| crystal | symmetry | case | functional | substitutional energy [eV] |
|---|---|---|---|---|
| Sn2Ge3S2Se3 | Cm | Li substituting for Ge (site 1 of 3), 1 in 9 | PET-MAD-S 1.6 (machine-learned potential) | -2.43 |
| Nb3B2 | P4/mbm | Se substituting for B, 1 in 12 | r2SCAN+D3(BJ) | 1.45 |
| Ge1 Hf1 S1 | P4/nmm, #129 | Ga_{Ge} defect, 1 in 8 | HSE | -0.13 |
| Mo1 N1 Ta1 | P4/nmm, #129 | Nb_{Ta} defect, 1 in 8 | HSE | -0.05 |